Pt(CH3)F5 on Pt(111) by rev-vdW-DF2 → shortest adsorbate-to-substrate F–Pt bond distance 2.04 Å, r(Pt–C) within the adsorbate 2.02 Å, largest Pt-F bond length inside the adsorbate 2.25 Å